Computed values

Crystal & Symmetry & Method & Result \\
\hline
TaNiSi4 & R-3m, No. 166 & r²SCAN & ρ 6.616 g/cm³; nearest-neighbor distance averaged over all atoms 2.348 Å; unit cell dimension a 3.680 Å; lattice constant c 22.60 Å; average Ta-site bond length (8 nearest neighbors) 2.644 Å \\
MgScZnPt & P4mm & r²SCAN & ρ 7.857 g/cm³; nearest-neighbor distance averaged over all atoms 2.786 Å; unit cell dimension a 3.262 Å; lattice constant c 6.547 Å; average Zn-site bond length (14 nearest neighbors) 3.045 Å \\